crystal, symmetry, system, method, remark, ionisation energy [eV]
H3CdSI3, #1, "two-dimensional structure, N = 2 layers", r2SCAN+rVV10, doubtful, 5.55
InGa2AsSb2, Imm2, "(010) surface, 12.9 Å film", TASK, -, 4.83
RbO2F2(010) slab, #12, slab thickness = 8.8 Å, MS-B86bl, -, 5.92
PbTe2(001) slab, #205, slab thickness = 11.4 Å, HSEsol, -, 4.59